Crystal & Case & Theory & Remark & Result \\
\hline
a-HfO2 (6.7 OH/nm²) & reaction Hf(NEtMe)4 → Hf(NEtMe)3* + NEtMe* (Hf(NEtMe)4 = tetrakis(ethylmethylamido)hafnium), 1.19 nm² cell & r²SCAN+rVV10 & this method missed its lab check on barriers; crowded by its periodic images; includes a rearrangement of the surface; one patch of a glass that a learned potential made & barrier height measured from the adsorbed state 1.28 eV \\
methylated a-SiO2 (SiOCH model) with 2.8 Si-CH3 and 1.4 OH per nm² & reaction O-H* + Ru(EtCp)2 → O-Ru(EtCp)* + EtCpH (Ru(EtCp)2 = bis(ethylcyclopentadienyl)ruthenium) at a full inhibitor layer of (3-aminopropyl)triethoxysilane (bound by APTES + H* → SiC7H18NO2* + C2H6O; 0.7 per nm²), 1.45 nm² cell, gas at 10 Pa & transition-state theory on r²SCAN+rVV10 & not checked against measurements; one patch of a glass that a learned potential made; the slab may have a lower form; with estimated vibrations & lg(A/s⁻¹) for the forward reaction of the adsorbed reactant, T = 250 °C 13.2; log10 of the rate constant from the adsorbed state in s⁻¹ at 250 °C -12.1 \\
TiN(100) (clean surface) & WOCl4 adsorbed on a full inhibitor layer of butanethiol (bound by BuSH → C4H9S* + ½ H2; 5.6 per nm²), 1.78 nm² cell & transition-state theory on r²SCAN+rVV10 & not checked against measurements; the adsorbed precursor is ionized, so this holds only at about one per cell; the reference layer relaxed to a lower form; with estimated vibrations & kB T² d ln k_des/dT for molecular desorption at 400 °C 0.63 eV; log10 of the attempt frequency for molecular desorption in s⁻¹ at 400 °C 16.7; log10 k_des (k_des in s⁻¹) for desorption of the intact molecule at 250 °C 10.6; log10 k_des (k_des in s⁻¹) for desorption of the intact molecule at 400 °C 12.0; log10 k_des (k_des in s⁻¹) for desorption of the intact molecule at 550 °C 12.8 \\
bare (0001) face of ruthenium & reaction [C7H8N]* + Ru(tmm)(CO)3 → [C7H8N]Ru(tmm)(CO)2* + CO (Ru(tmm)(CO)3 = tricarbonyl(trimethylenemethane)ruthenium) at a full inhibitor layer of p-toluidine (bound by toluidine → C7H8N* + ½ H2; 1.9 per nm²), 1.57 nm² cell & optB88-vdW//r²SCAN+rVV10 & not checked against measurements; an unconfirmed saddle & energy of the transition state with respect to the separated reactants 0.83 eV; barrier height measured from the adsorbed state 1.46 eV \\
bare (110) face of tungsten & reaction C3H4F3S* → C3H4F3* + S* at a full inhibitor layer of CF3C2H4SH (bound by CF3C2H4SH → C3H4SF3* + ½ H2; 6.1 per nm²), 1.48 nm² cell & transition-state theory on optB88-vdW//r²SCAN+rVV10 & r2SCAN+rVV10 missed its lab check on layers' densities and losses; the top and products are at different molecules of the layer; with estimated vibrations & Arrhenius activation energy for the forward reaction (250 °C) 0.52 eV; log10 of the forward rate constant in s⁻¹ at 250 °C 8.0; log10 of forward reaction events per site per second at 250 °C, disregarding the reverse reaction 8.0 \\
bare (111) face of copper & TiI4 adsorbed, 0.88 nm² cell & r²SCAN+rVV10 & - & shift in the slab cell's dipole moment caused by adsorption (positive end towards vacuum counted as positive) 0.27 e Å; ΔΦ_ads -0.53 eV; ΔZPE for adsorption -0.01 eV; molar entropy of adsorption (harmonic) at 250 °C and 1 bar -176 J/(mol K) \\
β-Si3N4(0001) with 6.0 Cl and 6.0 NH per nm² & reaction HfCl4 → HfCl4 (which only trades Cl with the surface, and is left with no bond to it), 1.50 nm² cell, gas at 10 Pa & transition-state theory on ωB97M-V//r²SCAN+rVV10 & r2SCAN+rVV10 missed its lab check on sticking probabilities; a product has no bond to the surface, and might desorb; the product can fall back, so it assumes a further step that takes 1 s & log10 of the site-normalised net rate (s⁻¹) at 150 °C, parallel reactions not considered -16.9; log10 of the site-normalised net rate (s⁻¹) at 250 °C, parallel reactions not considered -13.8; log10 of the site-normalised net rate (s⁻¹) at 350 °C, parallel reactions not considered -11.6; log10 of the site-normalised net rate (s⁻¹) at 450 °C, parallel reactions not considered -10.4 \\
amorphous WO3 with 4.1 OH per nm² (a model of tungsten's native oxide), carrying the product of O-H* + MoO2Br2 → O-MoO2Br* + HBr & reaction MoO2Br* + H2 → MoHO2* + HBr, 1.46 nm² cell, gas at 10 Pa & transition-state theory on r²SCAN+rVV10 & not checked against measurements; one patch of a glass that a learned potential made & Arrhenius activation energy referenced to the adsorbed state at 250 °C 0.98 eV; lg(A/s⁻¹) for the forward reaction of the adsorbed reactant, T = 250 °C 10.1; log10 of the rate constant from the adsorbed state in s⁻¹ at 250 °C 0.6; log10 of the backward rate constant (s⁻¹) at 250 °C 11.5; kB T² d ln k_des/dT for the gaseous product at 250 °C 0.31 eV; log10(A_des / s⁻¹) for the gaseous product at 250 °C 14.2 \\